{"formula": "ordered Hf0.5Zr0.5O2", "sg": "Pc", "case": "substitutional Ag impurity at the Hf site (Ag(Hf)), -1 charge state, polar o-phase, Hf and Zr ordered on alternate (001) planes", "xc": "r2SCAN", "remark": "such values missed their lab check, which had only other elements", "initial-state Zr 3d core-level shift ΔEB with respect to the perfect crystal for the atom at 3.3 Å from the defect centre [eV]": -0.24, "initial-state Zr 3d core-level shift ΔEB with respect to the perfect crystal for the atom at 3.4 Å from the defect centre [eV]": -0.08, "initial-state Zr 3d core-level shift ΔEB with respect to the perfect crystal for the atom at 3.5 Å from the defect centre [eV]": -0.09, "initial-state Hf 4f core-level shift ΔEB with respect to the perfect crystal for the atom at 3.6 Å from the defect centre [eV]": -0.24, "initial-state Zr 3d ΔBE referenced to the defect-free host (1 atom, distance to defect center 3.6 Å, algebraic minimum over 2 nonequivalent sites at that distance) [eV]": -0.40, "Zr 3d BE(defective) − BE(pristine), initial state only, single atom, higher-valued of 2 kinds of site at 3.6 Å from the defect centre [eV]": -0.31}
{"formula": "baddeleyite (zirconium dioxide)", "case": "pair made of a substitutional Mg impurity at the Zr site and a substitutional Ti impurity at the Zr site (Mg(Zr)–Ti(Zr)), q = 0", "xc": "r2SCAN", "remark": "such values missed their lab check, which had only other elements", "initial-state Zr 3d core-level shift ΔEB with respect to the perfect crystal for the atom at 3.8 Å from the defect centre [eV]": -0.11, "initial-state Zr 3d core-level shift ΔEB with respect to the perfect crystal for the atom at 4.9 Å from the defect centre [eV]": 0.20}